Relaxed structures from a DFT study of an Al vacancy near the interface of pseudomorphic Al0.25Ga0.75N on GaN(0001)

They can include metastable forms and reference structures, such as a clean host or a free molecule. Learned potentials proposed many of the starting structures, and made any amorphous part.

A periodic cell (Al19Ga140N160, net moment 3 μB), relaxed in r2SCAN:
319
Lattice="12.7344 0 0 0 11.0283 0 0 0 25.7721" pbc="T T T"
N 3.177 1.837 0.671
N 6.366 1.837 0.715
N 9.555 1.837 0.671
N 12.733 1.841 0.715
N 1.588 4.596 0.714
N 4.774 4.58 0.72
N 7.958 4.58 0.72
N 11.144 4.596 0.714
N 3.172 7.359 0.72
N 9.56 7.359 0.72
N 12.733 7.355 0.671
N 1.591 10.108 0.717
N 4.762 10.115 0.721
N 7.969 10.115 0.72
N 11.141 10.108 0.716
N 6.366 7.352 0.89
Ga 1.593 0.921 1.343
Ga 4.765 0.928 1.344
Ga 7.966 0.928 1.344
Ga 11.139 0.921 1.343
Ga 3.175 3.666 1.343
Ga 9.556 3.666 1.343
Ga 1.579 6.435 1.344
Ga 4.754 6.42 1.328
Ga 7.978 6.42 1.328
Ga 11.152 6.435 1.343
Ga 6.366 9.213 1.329
Ga 12.733 9.185 1.344
Ga 6.366 3.672 1.36
Ga 12.733 3.676 1.351
Ga 3.179 9.191 1.362
Ga 9.552 9.191 1.362
N 1.591 0.919 3.298
N 4.77 0.922 3.299
N 7.961 0.922 3.299
N 11.14 0.919 3.298
N 3.179 3.672 3.298
N 6.366 3.674 3.309
N 9.552 3.672 3.298
N 12.733 3.676 3.303
N 1.586 6.434 3.298
N 4.766 6.428 3.299
N 7.966 6.428 3.299
N 11.145 6.434 3.298
N 3.18 9.191 3.31
N 6.365 9.2 3.3
N 9.551 9.191 3.31
N 12.733 9.188 3.299
Ga 3.18 1.838 3.94
Ga 6.366 1.836 3.937
Ga 9.551 1.838 3.94
Ga 12.733 1.838 3.935
Ga 1.59 4.595 3.935
Ga 4.771 4.592 3.936
Ga 7.96 4.592 3.936
Ga 11.141 4.595 3.935
Ga 3.179 7.351 3.937
Ga 6.366 7.352 3.918
Ga 9.552 7.351 3.937
Ga 12.733 7.352 3.94
Ga 1.588 10.11 3.938
Ga 4.773 10.112 3.937
Ga 7.958 10.112 3.937
Ga 11.143 10.11 3.938
N 3.182 1.838 5.893
N 6.366 1.837 5.891
N 9.55 1.838 5.893
N 12.733 1.838 5.89
N 1.59 4.595 5.89
N 4.773 4.594 5.891
N 7.958 4.594 5.891
N 11.141 4.595 5.89
N 3.181 7.352 5.891
N 6.366 7.352 5.881
N 9.55 7.352 5.891
N 12.733 7.352 5.893
N 1.589 10.11 5.892
N 4.773 10.11 5.891
N 7.958 10.11 5.891
N 11.142 10.11 5.892
Ga 1.589 0.919 6.528
Ga 4.774 0.919 6.528
Ga 7.957 0.919 6.528
Ga 11.142 0.919 6.528
Ga 3.182 3.676 6.527
Ga 6.366 3.675 6.527
Ga 9.55 3.676 6.527
Ga 12.733 3.676 6.527
Ga 1.59 6.432 6.528
Ga 4.775 6.434 6.523
Ga 7.956 6.434 6.523
Ga 11.141 6.432 6.528
Ga 3.182 9.19 6.527
Ga 6.366 9.188 6.523
Ga 9.55 9.19 6.527
Ga 12.733 9.19 6.529
N 1.59 0.919 8.481
N 4.774 0.919 8.481
N 7.957 0.919 8.481
N 11.141 0.919 8.481
N 3.182 3.676 8.481
N 6.365 3.676 8.483
N 9.549 3.676 8.481
N 12.733 3.676 8.483
N 1.59 6.433 8.481
N 4.774 6.433 8.478
N 7.957 6.433 8.478
N 11.141 6.433 8.481
N 3.182 9.19 8.483
N 6.366 9.19 8.478
N 9.549 9.19 8.483
N 12.733 9.19 8.482
Ga 3.182 1.838 9.116
Ga 6.366 1.837 9.118
Ga 9.549 1.838 9.116
Ga 12.733 1.837 9.118
Ga 1.591 4.595 9.118
Ga 4.773 4.596 9.117
Ga 7.959 4.596 9.117
Ga 11.14 4.595 9.118
Ga 3.183 7.35 9.117
Ga 6.366 7.352 9.114
Ga 9.549 7.35 9.117
Ga 12.733 7.352 9.116
Ga 1.589 10.11 9.118
Ga 4.776 10.109 9.117
Ga 7.956 10.109 9.117
Ga 11.142 10.11 9.118
N 3.182 1.838 11.068
N 6.366 1.835 11.073
N 9.55 1.838 11.068
N 12.733 1.835 11.073
N 1.593 4.596 11.073
N 4.772 4.596 11.072
N 7.96 4.596 11.072
N 11.139 4.596 11.073
N 3.182 7.349 11.072
N 9.549 7.349 11.072
N 6.366 7.352 11.067
N 12.733 7.352 11.068
N 1.588 10.11 11.073
N 4.777 10.11 11.072
N 7.955 10.11 11.072
N 11.143 10.11 11.073
Ga 1.592 0.92 11.711
Ga 4.772 0.919 11.711
Ga 7.959 0.919 11.711
Ga 11.14 0.92 11.711
Ga 3.182 3.674 11.711
Ga 6.366 3.676 11.7
Ga 9.549 3.674 11.711
Ga 12.733 3.676 11.701
Ga 1.589 6.434 11.711
Ga 4.776 6.434 11.711
Ga 7.956 6.434 11.711
Ga 11.143 6.434 11.711
Ga 3.182 9.19 11.7
Ga 6.366 9.188 11.711
Ga 9.549 9.19 11.7
Ga 12.733 9.188 11.711
N 6.365 3.676 13.646
N 12.733 3.676 13.647
N 3.182 9.19 13.646
N 9.549 9.19 13.646
N 1.621 0.937 13.67
N 4.743 0.936 13.669
N 7.989 0.937 13.669
N 11.11 0.937 13.67
N 3.182 3.64 13.67
N 9.549 3.64 13.67
N 1.559 6.451 13.67
N 4.805 6.451 13.67
N 7.926 6.451 13.67
N 11.172 6.451 13.67
N 6.365 9.154 13.67
N 12.733 9.154 13.67
Al 3.182 1.838 14.274
Ga 6.366 1.838 14.285
Al 9.55 1.838 14.274
Ga 12.733 1.838 14.287
Ga 1.59 4.595 14.287
Ga 4.774 4.595 14.286
Ga 7.957 4.594 14.286
Ga 11.142 4.595 14.287
Ga 3.182 7.352 14.286
Al 6.366 7.352 14.273
Ga 9.55 7.352 14.286
Al 12.733 7.352 14.274
Ga 1.59 10.109 14.286
Ga 4.774 10.109 14.286
Ga 7.958 10.109 14.286
Ga 11.141 10.109 14.286
N 3.182 1.838 16.167
N 9.55 1.838 16.167
N 6.366 1.873 16.24
N 12.733 1.874 16.243
N 1.559 4.577 16.242
N 4.804 4.577 16.242
N 7.927 4.576 16.242
N 11.173 4.577 16.242
N -0.001 7.352 16.166
N 3.182 7.387 16.241
N 6.366 7.352 16.167
N 9.55 7.387 16.241
N 1.62 10.092 16.241
N 4.743 10.091 16.241
N 7.989 10.091 16.241
N 11.111 10.092 16.241
Ga 1.596 0.923 16.847
Ga 4.768 0.923 16.845
Ga 7.964 0.923 16.846
Ga 11.135 0.922 16.847
Ga 3.181 3.668 16.846
Al 6.366 3.674 16.84
Ga 9.55 3.668 16.846
Al 12.733 3.676 16.844
Ga 1.583 6.436 16.846
Ga 4.78 6.436 16.845
Ga 7.952 6.436 16.845
Ga 11.148 6.436 16.846
Al 3.181 9.191 16.839
Ga 6.366 9.183 16.845
Al 9.55 9.191 16.84
Ga 12.733 9.183 16.847
N 6.366 3.672 18.729
N 12.733 3.677 18.736
N 3.179 9.191 18.729
N 9.552 9.191 18.729
N 1.623 0.938 18.804
N 4.74 0.939 18.801
N 7.991 0.939 18.801
N 11.109 0.938 18.804
N 3.18 3.637 18.802
N 9.551 3.637 18.802
N 1.556 6.451 18.802
N 4.807 6.451 18.802
N 7.925 6.451 18.802
N 11.175 6.452 18.802
N 6.366 9.152 18.802
N 12.733 9.152 18.803
Al 3.182 1.838 19.408
Ga 6.366 1.842 19.41
Al 9.55 1.838 19.408
Ga 12.733 1.846 19.41
Ga 1.585 4.592 19.41
Ga 4.78 4.588 19.403
Ga 7.951 4.588 19.403
Ga 11.146 4.592 19.41
Ga 3.18 7.361 19.403
Al 6.366 7.352 19.399
Ga 9.552 7.361 19.403
Al 12.733 7.352 19.408
Ga 1.595 10.106 19.409
Ga 4.765 10.107 19.403
Ga 7.966 10.107 19.403
Ga 11.136 10.106 19.409
N 3.182 1.837 21.296
N 9.55 1.838 21.296
N 6.366 7.351 21.297
N 12.733 7.353 21.296
N 6.366 1.87 21.368
N 12.733 1.879 21.368
N 1.559 4.578 21.369
N 4.81 4.569 21.357
N 7.921 4.569 21.357
N 11.172 4.578 21.369
N 3.18 7.395 21.356
N 9.552 7.395 21.356
N 1.622 10.092 21.366
N 4.735 10.088 21.356
N 7.996 10.089 21.356
N 11.11 10.092 21.366
Ga 1.596 0.924 21.971
Ga 4.766 0.918 21.972
Ga 7.966 0.918 21.972
Ga 11.135 0.924 21.971
Ga 3.185 3.669 21.972
Al 6.366 3.672 21.97
Ga 9.547 3.669 21.973
Al 12.733 3.679 21.974
Ga 1.586 6.44 21.972
Ga 4.786 6.439 21.953
Ga 7.946 6.439 21.955
Ga 11.145 6.44 21.972
Al 3.181 9.19 21.969
Ga 6.366 9.176 21.954
Al 9.551 9.191 21.969
Ga 12.733 9.183 21.971
N 1.619 0.938 23.929
N 4.728 0.949 23.93
N 8.004 0.949 23.93
N 11.112 0.938 23.929
N 3.172 3.623 23.929
N 9.56 3.624 23.929
N 6.366 3.662 23.866
N 12.733 3.679 23.867
N 4.601 6.332 23.857
N 8.127 6.333 23.858
N 1.542 6.456 23.929
N 11.189 6.457 23.929
N 3.171 9.195 23.865
N 9.559 9.196 23.865
N 12.733 9.152 23.929
N 6.365 9.388 23.858
Al 3.171 1.835 24.545
Ga 6.366 1.828 24.532
Al 9.56 1.836 24.544
Ga 12.733 1.847 24.533
Ga 1.587 4.597 24.531
Ga 4.785 4.558 24.549
Ga 7.947 4.56 24.549
Ga 11.144 4.597 24.531
Ga 9.569 7.378 24.549
Al 12.732 7.358 24.545
Ga 1.586 10.112 24.535
Ga 7.993 10.114 24.549
Ga 11.145 10.111 24.535
Ga 3.16 7.379 24.55
Ga 4.738 10.113 24.55

A periodic cell (Al19Ga140N160, charge +1, net moment 4 μB), relaxed in r2SCAN:
319
Lattice="12.7344 0 0 0 11.0283 0 0 0 25.7721" pbc="T T T"
N 3.177 1.836 0.667
N 6.366 1.838 0.713
N 9.554 1.836 0.667
N 12.733 1.84 0.711
N 1.588 4.596 0.711
N 4.774 4.581 0.718
N 7.957 4.581 0.719
N 11.143 4.596 0.711
N 3.173 7.36 0.719
N 9.559 7.36 0.719
N 12.733 7.355 0.667
N 1.592 10.107 0.713
N 4.762 10.114 0.719
N 7.969 10.114 0.719
N 11.14 10.107 0.713
N 6.366 7.352 0.961
Ga 1.591 0.92 1.346
Ga 11.14 0.92 1.346
Ga 3.169 3.662 1.349
Ga 9.562 3.662 1.349
Ga 1.573 6.433 1.349
Ga 11.158 6.433 1.349
Ga 12.733 9.185 1.347
Ga 4.763 0.934 1.35
Ga 7.968 0.934 1.35
Ga 6.365 3.67 1.37
Ga 12.733 3.674 1.354
Ga 4.728 6.406 1.357
Ga 8.003 6.406 1.357
Ga 3.175 9.194 1.371
Ga 6.365 9.242 1.357
Ga 9.556 9.194 1.371
N 1.591 0.919 3.297
N 4.771 0.922 3.298
N 7.96 0.922 3.298
N 11.14 0.919 3.297
N 3.18 3.672 3.297
N 6.365 3.674 3.31
N 9.551 3.672 3.297
N 12.733 3.676 3.302
N 1.587 6.434 3.298
N 4.766 6.428 3.309
N 7.965 6.428 3.309
N 11.145 6.434 3.298
N 3.181 9.191 3.311
N 6.366 9.199 3.309
N 9.55 9.191 3.311
N 12.733 9.188 3.297
Ga 3.178 1.837 3.946
Ga 6.366 1.834 3.946
Ga 9.553 1.837 3.946
Ga 12.733 1.838 3.94
Ga 1.589 4.595 3.942
Ga 4.77 4.587 3.949
Ga 7.961 4.587 3.949
Ga 11.142 4.595 3.942
Ga 3.174 7.353 3.949
Ga 6.366 7.352 3.94
Ga 9.557 7.353 3.949
Ga 12.733 7.353 3.947
Ga 1.586 10.112 3.944
Ga 4.768 10.115 3.949
Ga 7.963 10.115 3.949
Ga 11.145 10.111 3.944
N 3.182 1.838 5.894
N 6.366 1.837 5.893
N 9.55 1.838 5.894
N 12.733 1.838 5.89
N 1.591 4.595 5.891
N 4.773 4.594 5.895
N 7.958 4.594 5.895
N 11.141 4.595 5.891
N 3.181 7.352 5.895
N 6.366 7.352 5.889
N 9.55 7.352 5.895
N 12.733 7.352 5.894
N 1.589 10.109 5.893
N 4.773 10.11 5.895
N 7.958 10.11 5.895
N 11.142 10.109 5.893
Ga 1.589 0.919 6.533
Ga 4.774 0.92 6.536
Ga 7.958 0.92 6.536
Ga 11.142 0.919 6.533
Ga 3.18 3.676 6.535
Ga 6.366 3.675 6.536
Ga 9.551 3.676 6.535
Ga 12.733 3.675 6.533
Ga 1.589 6.432 6.535
Ga 4.774 6.433 6.533
Ga 7.957 6.433 6.533
Ga 11.142 6.432 6.535
Ga 3.18 9.191 6.535
Ga 6.366 9.19 6.533
Ga 9.551 9.191 6.536
Ga 12.733 9.19 6.534
N 1.59 0.919 8.483
N 4.774 0.919 8.484
N 7.957 0.919 8.484
N 11.141 0.919 8.483
N 3.182 3.676 8.484
N 6.366 3.676 8.486
N 9.549 3.676 8.484
N 12.733 3.676 8.485
N 1.59 6.433 8.484
N 4.774 6.433 8.482
N 7.957 6.433 8.483
N 11.141 6.433 8.484
N 3.182 9.19 8.486
N 6.366 9.19 8.483
N 9.549 9.19 8.486
N 12.733 9.19 8.484
Ga 3.182 1.838 9.121
Ga 6.366 1.836 9.124
Ga 9.55 1.838 9.121
Ga 12.733 1.837 9.122
Ga 1.591 4.595 9.123
Ga 4.772 4.596 9.123
Ga 7.959 4.596 9.123
Ga 11.14 4.595 9.123
Ga 3.182 7.35 9.123
Ga 6.366 7.352 9.121
Ga 9.549 7.35 9.123
Ga 12.733 7.352 9.121
Ga 1.589 10.11 9.123
Ga 4.775 10.109 9.123
Ga 7.956 10.109 9.123
Ga 11.143 10.11 9.123
N 3.182 1.838 11.07
N 6.366 1.835 11.076
N 9.55 1.838 11.071
N 12.733 1.835 11.075
N 1.593 4.596 11.075
N 4.772 4.596 11.076
N 7.96 4.596 11.076
N 11.139 4.596 11.076
N 3.183 7.349 11.076
N 9.549 7.349 11.076
N -0.001 7.352 11.07
N 6.366 7.352 11.071
N 1.588 10.11 11.076
N 4.777 10.11 11.076
N 7.955 10.11 11.076
N 11.143 10.11 11.076
Ga 1.592 0.92 11.713
Ga 4.772 0.919 11.713
Ga 7.959 0.92 11.713
Ga 11.14 0.92 11.713
Ga 3.182 3.674 11.713
Ga 6.366 3.676 11.703
Ga 9.549 3.674 11.713
Ga 12.733 3.676 11.702
Ga 1.589 6.434 11.713
Ga 4.776 6.434 11.714
Ga 7.956 6.434 11.714
Ga 11.143 6.434 11.713
Ga 3.182 9.19 11.703
Ga 6.366 9.188 11.714
Ga 9.549 9.19 11.703
Ga 12.733 9.188 11.713
N 6.365 3.676 13.649
N 12.733 3.676 13.648
N 3.182 9.19 13.649
N 9.549 9.19 13.649
N 1.621 0.937 13.672
N 4.743 0.936 13.672
N 7.989 0.937 13.672
N 11.111 0.937 13.672
N 3.182 3.64 13.672
N 9.549 3.64 13.672
N 1.559 6.451 13.672
N 4.805 6.451 13.673
N 7.926 6.451 13.673
N 11.172 6.451 13.672
N 6.366 9.154 13.674
N 12.733 9.154 13.671
Al 3.182 1.838 14.272
Ga 6.366 1.838 14.283
Al 9.55 1.838 14.272
Ga 12.733 1.838 14.286
Ga 1.589 4.594 14.284
Ga 4.774 4.595 14.285
Ga 7.958 4.595 14.285
Ga 11.142 4.595 14.284
Ga 3.182 7.352 14.285
Al 6.366 7.352 14.274
Ga 9.55 7.352 14.285
Al 12.733 7.352 14.272
Ga 1.59 10.11 14.284
Ga 4.774 10.109 14.285
Ga 7.958 10.109 14.285
Ga 11.142 10.109 14.284
N 3.181 1.837 16.167
N 9.55 1.837 16.167
N 6.366 1.873 16.241
N 12.733 1.874 16.243
N 1.558 4.577 16.242
N 4.804 4.577 16.244
N 7.927 4.577 16.244
N 11.173 4.577 16.242
N -0.001 7.353 16.167
N 3.182 7.387 16.244
N 6.366 7.352 16.171
N 9.55 7.387 16.244
N 1.62 10.092 16.241
N 4.743 10.091 16.244
N 7.988 10.091 16.244
N 11.111 10.092 16.241
Ga 1.595 0.922 16.842
Ga 4.768 0.924 16.839
Ga 7.964 0.924 16.839
Ga 11.136 0.922 16.842
Ga 3.18 3.668 16.84
Al 6.366 3.674 16.834
Ga 9.552 3.668 16.84
Al 12.733 3.675 16.839
Ga 1.583 6.435 16.839
Ga 4.779 6.436 16.841
Ga 7.952 6.436 16.841
Ga 11.149 6.435 16.84
Al 3.18 9.191 16.834
Ga 6.366 9.184 16.841
Al 9.551 9.191 16.834
Ga 12.733 9.184 16.841
N 6.365 3.671 18.728
N 12.733 3.676 18.734
N 3.178 9.192 18.727
N 9.553 9.192 18.727
N 1.622 0.938 18.802
N 4.74 0.94 18.8
N 7.991 0.941 18.8
N 11.109 0.938 18.802
N 3.179 3.636 18.8
N 9.552 3.636 18.8
N 1.555 6.451 18.799
N 4.807 6.452 18.807
N 7.925 6.451 18.807
N 11.176 6.451 18.799
N 6.366 9.152 18.807
N 12.733 9.152 18.802
Al 3.18 1.837 19.399
Ga 6.366 1.841 19.4
Al 9.552 1.837 19.399
Ga 12.733 1.845 19.402
Ga 1.584 4.592 19.401
Ga 4.778 4.583 19.389
Ga 7.953 4.583 19.389
Ga 11.148 4.592 19.401
Ga 3.175 7.362 19.389
Al 6.366 7.352 19.39
Ga 9.557 7.362 19.389
Al 12.733 7.353 19.399
Ga 1.593 10.107 19.401
Ga 4.761 10.11 19.389
Ga 7.97 10.11 19.389
Ga 11.138 10.107 19.401
N 3.18 1.837 21.292
N 9.552 1.837 21.292
N -0.001 7.354 21.292
N 6.366 7.352 21.308
N 6.366 1.871 21.365
N 12.733 1.878 21.364
N 1.558 4.578 21.365
N 4.808 4.566 21.351
N 7.923 4.566 21.351
N 11.173 4.578 21.364
N 3.176 7.396 21.351
N 9.556 7.396 21.351
N 1.622 10.091 21.364
N 4.732 10.092 21.351
N 7.999 10.092 21.351
N 11.11 10.091 21.364
Ga 4.772 6.431 21.912
Ga 7.96 6.431 21.911
Ga 6.366 9.192 21.912
Ga 1.594 0.923 21.963
Ga 4.763 0.923 21.959
Ga 7.968 0.924 21.959
Ga 11.138 0.923 21.963
Ga 3.179 3.666 21.959
Al 6.365 3.671 21.96
Ga 9.552 3.666 21.959
Al 12.733 3.677 21.966
Ga 1.581 6.438 21.959
Ga 11.15 6.438 21.959
Al 3.178 9.192 21.959
Al 9.553 9.192 21.959
Ga 12.733 9.183 21.962
N 4.547 6.301 23.832
N 8.184 6.301 23.832
N 6.365 9.453 23.832
N 1.619 0.937 23.924
N 11.112 0.937 23.924
N 4.728 0.955 23.923
N 8.004 0.956 23.923
N 3.166 3.623 23.922
N 9.565 3.623 23.922
N 6.365 3.667 23.862
N 12.733 3.676 23.862
N 1.539 6.452 23.922
N 11.192 6.452 23.922
N 3.173 9.194 23.862
N 9.558 9.194 23.862
N 12.733 9.15 23.925
Al 3.165 1.835 24.542
Ga 6.366 1.829 24.532
Al 9.567 1.835 24.542
Ga 12.733 1.845 24.531
Ga 1.581 4.593 24.53
Ga 11.151 4.593 24.53
Al 12.733 7.359 24.542
Ga 1.58 10.114 24.533
Ga 11.151 10.114 24.533
Ga 4.775 4.528 24.554
Ga 7.956 4.527 24.555
Ga 3.129 7.388 24.555
Ga 9.603 7.388 24.555
Ga 4.713 10.137 24.555
Ga 8.017 10.137 24.555

A periodic cell (Al19Ga140N160, charge +4, net moment 1 μB), relaxed in r2SCAN:
319
Lattice="12.7344 0 0 0 11.0283 0 0 0 25.7721" pbc="T T T"
N 6.226 7.44 0.331
N 9.532 1.844 0.651
N 12.719 1.85 0.703
N 3.171 1.861 0.658
N 6.354 1.856 0.706
N 1.579 4.609 0.708
N 4.771 4.616 0.72
N 7.942 4.603 0.682
N 11.134 4.598 0.703
N 3.139 7.388 0.714
N 9.534 7.367 0.679
N 12.71 7.361 0.651
N 1.565 10.128 0.706
N 4.726 10.141 0.714
N 7.938 10.111 0.717
N 11.117 10.113 0.699
Ga 4.695 6.442 1.324
Ga 7.949 6.441 1.253
Ga 6.319 9.261 1.324
Ga 1.581 0.94 1.355
Ga 7.951 0.943 1.362
Ga 11.134 0.932 1.358
Ga 4.74 0.959 1.369
Ga 0 3.676 1.369
Ga 3.155 3.678 1.361
Ga 6.329 3.675 1.394
Ga 9.579 3.66 1.374
Ga 1.552 6.439 1.366
Ga 11.164 6.418 1.375
Ga 3.137 9.221 1.39
Ga 9.537 9.229 1.391
Ga 12.718 9.196 1.358
N 4.769 6.458 3.245
N 7.914 6.46 3.186
N 6.344 9.187 3.245
N 1.58 0.935 3.292
N 4.761 0.934 3.296
N 7.944 0.928 3.29
N 11.123 0.931 3.29
N 3.172 3.69 3.292
N 6.354 3.688 3.301
N 9.533 3.687 3.29
N 12.719 3.688 3.299
N 1.571 6.446 3.295
N 11.122 6.444 3.29
N 3.161 9.207 3.308
N 9.534 9.2 3.299
N 12.716 9.199 3.291
Ga 4.757 4.613 3.945
Ga 7.942 4.616 3.931
Ga 3.163 7.368 3.948
Ga 6.345 7.367 3.937
Ga 9.525 7.361 3.931
Ga 4.754 10.123 3.948
Ga 7.937 10.118 3.945
Ga 6.353 1.844 3.961
Ga 9.536 1.843 3.961
Ga 12.721 1.849 3.955
Ga 3.166 1.852 3.961
Ga 1.577 4.606 3.957
Ga 11.133 4.602 3.959
Ga 12.719 7.369 3.962
Ga 1.568 10.129 3.959
Ga 11.133 10.123 3.958
N 3.173 1.849 5.894
N 9.537 1.848 5.891
N 12.721 1.847 5.891
N 6.357 1.85 5.891
N 1.58 4.604 5.891
N 4.764 4.611 5.878
N 7.947 4.615 5.865
N 11.13 4.604 5.89
N 3.175 7.36 5.881
N 6.357 7.361 5.866
N 9.529 7.356 5.865
N 12.719 7.362 5.893
N 1.578 10.12 5.893
N 4.768 10.118 5.881
N 7.941 10.116 5.877
N 11.128 10.118 5.89
Ga 1.579 0.929 6.546
Ga 4.764 0.928 6.543
Ga 7.946 0.927 6.543
Ga 11.131 0.929 6.545
Ga 3.173 3.688 6.542
Ga 6.357 3.691 6.535
Ga 9.536 3.688 6.538
Ga 12.723 3.684 6.546
Ga 1.58 6.442 6.542
Ga 4.764 6.444 6.54
Ga 7.945 6.444 6.54
Ga 11.126 6.442 6.539
Ga 3.172 9.2 6.54
Ga 6.354 9.198 6.54
Ga 9.535 9.196 6.535
Ga 12.721 9.2 6.547
N 1.584 0.927 8.487
N 4.769 0.925 8.484
N 7.951 0.923 8.484
N 11.134 0.926 8.486
N 3.179 3.685 8.484
N 6.361 3.686 8.48
N 9.54 3.685 8.48
N 12.726 3.684 8.489
N 1.585 6.441 8.484
N 4.77 6.441 8.48
N 7.95 6.441 8.48
N 11.131 6.441 8.481
N 3.177 9.197 8.484
N 6.359 9.195 8.48
N 9.54 9.195 8.48
N 12.725 9.198 8.487
Ga 3.177 1.845 9.127
Ga 6.36 1.845 9.127
Ga 9.543 1.846 9.126
Ga 12.727 1.843 9.131
Ga 1.587 4.603 9.129
Ga 4.769 4.604 9.129
Ga 7.952 4.604 9.13
Ga 11.132 4.603 9.129
Ga 3.177 7.358 9.129
Ga 6.36 7.359 9.13
Ga 9.542 7.358 9.13
Ga 12.726 7.359 9.126
Ga 1.584 10.117 9.129
Ga 4.77 10.116 9.129
Ga 7.95 10.115 9.129
Ga 11.134 10.116 9.128
N 3.181 1.843 11.075
N 6.364 1.842 11.079
N 9.547 1.844 11.076
N 12.731 1.839 11.082
N 1.592 4.601 11.08
N 4.772 4.602 11.082
N 7.958 4.602 11.083
N 11.136 4.601 11.082
N 3.182 7.354 11.081
N 6.365 7.356 11.079
N 9.546 7.353 11.083
N 12.731 7.356 11.076
N 1.587 10.115 11.08
N 4.776 10.114 11.081
N 7.953 10.114 11.082
N 11.14 10.114 11.081
Ga 1.591 0.924 11.716
Ga 4.771 0.925 11.716
Ga 7.957 0.924 11.714
Ga 11.138 0.924 11.715
Ga 3.181 3.678 11.715
Ga 6.365 3.68 11.708
Ga 9.547 3.678 11.718
Ga 12.733 3.68 11.704
Ga 1.588 6.438 11.714
Ga 4.775 6.439 11.719
Ga 7.955 6.438 11.721
Ga 11.141 6.439 11.717
Ga 3.181 9.195 11.705
Ga 6.364 9.192 11.719
Ga 9.548 9.194 11.707
Ga 12.732 9.193 11.715
N 1.625 0.939 13.681
N 4.746 0.939 13.681
N 7.99 0.938 13.68
N 11.113 0.938 13.679
N 3.185 3.642 13.68
N 9.55 3.642 13.686
N 0.003 3.678 13.656
N 6.37 3.677 13.664
N 1.564 6.452 13.679
N 4.809 6.454 13.687
N 7.93 6.452 13.692
N 11.174 6.454 13.685
N 0.003 9.157 13.68
N 3.184 9.193 13.656
N 6.367 9.155 13.687
N 9.552 9.19 13.662
Ga 0.003 1.839 14.281
Al 3.186 1.84 14.274
Ga 6.368 1.837 14.285
Al 9.552 1.836 14.271
Ga 1.596 4.597 14.283
Ga 4.775 4.595 14.282
Ga 7.96 4.595 14.288
Ga 11.148 4.595 14.278
Al 0.006 7.355 14.27
Ga 3.184 7.356 14.282
Al 6.369 7.353 14.28
Ga 9.554 7.354 14.287
Ga 1.594 10.112 14.284
Ga 4.773 10.112 14.283
Ga 7.96 10.112 14.28
Ga 11.147 10.111 14.281
N 3.191 1.84 16.181
N 9.555 1.83 16.177
N 11.183 4.574 16.25
N 0.013 7.353 16.175
N 6.377 7.35 16.198
N 0.007 1.872 16.25
N 6.371 1.869 16.259
N 1.571 4.578 16.254
N 4.81 4.576 16.253
N 7.934 4.575 16.275
N 3.189 7.391 16.253
N 9.557 7.386 16.274
N 1.63 10.092 16.255
N 4.746 10.092 16.255
N 7.993 10.093 16.252
N 11.119 10.09 16.251
Ga 1.604 0.923 16.836
Ga 4.771 0.92 16.84
Ga 7.968 0.92 16.837
Ga 11.148 0.92 16.832
Al 0.013 3.673 16.831
Ga 3.189 3.669 16.84
Al 6.361 3.669 16.83
Ga 9.569 3.658 16.821
Ga 1.597 6.436 16.836
Ga 4.775 6.431 16.825
Ga 7.963 6.433 16.832
Ga 11.17 6.43 16.82
Ga 0.008 9.185 16.833
Al 3.188 9.191 16.84
Ga 6.369 9.196 16.824
Al 9.557 9.201 16.826
N 0.017 3.674 18.737
N 6.357 3.664 18.747
N 9.555 9.207 18.743
N 1.637 0.94 18.811
N 4.746 0.93 18.823
N 7.995 0.927 18.823
N 11.123 0.934 18.808
N 3.2 3.641 18.822
N 9.575 3.616 18.804
N 4.808 6.448 18.807
N 11.208 6.442 18.802
N 1.58 6.45 18.816
N 0.01 9.15 18.809
N 3.193 9.187 18.754
N 6.369 9.161 18.807
N 7.945 6.443 18.884
Ga 7.969 4.523 19.321
Al 6.342 7.369 19.328
Ga 9.621 7.382 19.318
Ga 0.014 1.843 19.388
Al 3.19 1.84 19.402
Ga 6.367 1.827 19.396
Al 9.563 1.815 19.393
Ga 1.6 4.59 19.393
Ga 4.782 4.601 19.402
Ga 11.171 4.58 19.38
Al 0.029 7.354 19.39
Ga 3.192 7.359 19.399
Ga 1.603 10.113 19.391
Ga 4.772 10.106 19.401
Ga 7.958 10.101 19.398
Ga 11.158 10.112 19.388
N 3.2 1.849 21.309
N 9.549 1.811 21.301
N 6.384 7.348 21.267
N 0.028 7.35 21.297
N 0.007 1.875 21.363
N 6.373 1.874 21.379
N 7.948 4.54 21.365
N 1.577 4.576 21.37
N 4.832 4.618 21.417
N 11.189 4.565 21.363
Ga 8.001 6.412 21.428
N 3.223 7.391 21.402
N 9.596 7.389 21.36
N 1.63 10.097 21.366
N 4.763 10.072 21.405
N 7.966 10.055 21.413
N 11.11 10.08 21.366
Ga 11.156 0.914 21.94
Ga 9.587 3.638 21.927
Al 6.37 3.67 21.949
Ga 1.613 6.429 21.949
Ga 11.194 6.416 21.926
Ga 0.011 9.186 21.947
Al 9.557 9.191 21.943
Ga 1.605 0.931 21.955
Ga 4.773 0.92 21.951
Ga 7.959 0.904 21.958
Al 0.022 3.67 21.956
Ga 3.198 3.682 21.964
Ga 4.829 6.477 21.961
Ga 6.353 9.129 21.959
Al 3.175 9.2 21.964
N 9.534 9.18 23.849
N 4.737 0.919 23.921
N 7.965 0.86 23.936
N 11.124 0.934 23.908
N 1.636 0.971 23.92
N 9.584 3.588 23.903
N 0.021 3.687 23.857
N 3.245 3.698 23.934
N 6.37 3.674 23.856
N 11.225 6.428 23.901
N 1.61 6.454 23.918
N 12.729 9.147 23.919
N 3.143 9.216 23.862
N 5.009 6.707 24.074
N 6.243 8.864 24.073
Ga 6.342 1.772 24.546
Al 9.567 1.756 24.538
Ga 0.013 1.859 24.532
Al 3.187 1.869 24.542
Ga 1.608 4.598 24.541
Ga 11.18 4.567 24.546
Al 0.069 7.357 24.536
Ga 11.181 10.146 24.535
Ga 1.564 10.151 24.538
Ga 7.979 4.199 24.633
Ga 4.834 4.618 24.586
Ga 3.136 7.438 24.571
Ga 9.905 7.529 24.628
Ga 7.958 10.033 24.584
Ga 4.663 10.126 24.572
N 6.015 7.561 24.68
